Computed values

Ca2Al3Zr16N21 in R3m by r²SCAN → mass density 6.27 g/cm^3, energy above the lowest-energy combination of other phases 34 meV atom⁻¹, cohesion energy 6.76 eV/atom, density of states at the Fermi energy 0.25 per eV per atom
KCuRh$_{2}$O$_{4}$ in #164 by r2SCAN+U → mass density 6.34 g/cm^3, energy above the lowest-energy combination of other phases 15 meV atom⁻¹